Simulation summary

With r²SCAN + Boltzmann transport, we obtain for ThCr2Si2-type Co2ScSi2 (remark: this method missed its lab check) an a-axis phonon-limited resistivity at 373 K of 24.8 uOhm cm, a phonon-limited electrical resistivity along c at 373 K of 11.9 uOhm cm and a phonon-limited electrical resistivity at 373 K, averaged over directions of 18.2 uOhm cm. With r²SCAN with spin–orbit coupling + Boltzmann transport, we obtain for BaAg5 (P6/mmm) (remark: the same calculation in r2SCAN missed its lab check) an a-axis phonon-limited resistivity at 373 K of 47.9 uOhm cm, a phonon-limited electrical resistivity along c at 373 K of 15.6 uOhm cm and a phonon-limited electrical resistivity at 373 K, averaged over directions of 28.3 uOhm cm. With RPBE + Boltzmann transport, we obtain for LiBi (P4/mmm) (remark: the same calculation in r2SCAN missed its lab check) an a-axis phonon-limited resistivity at 373 K of 13.2 uOhm cm, a phonon-limited electrical resistivity along c at 373 K of 30.0 uOhm cm and a phonon-limited electrical resistivity at 373 K, averaged over directions of 16.2 uOhm cm. With r²SCAN + Boltzmann transport, we obtain for YPd2Si2 (I4/mmm) (remark: this method missed its lab check) an a-axis phonon-limited resistivity at 373 K of 26.9 uOhm cm, a phonon-limited electrical resistivity along c at 373 K of 11.2 uOhm cm and a phonon-limited electrical resistivity at 373 K, averaged over directions of 18.3 uOhm cm.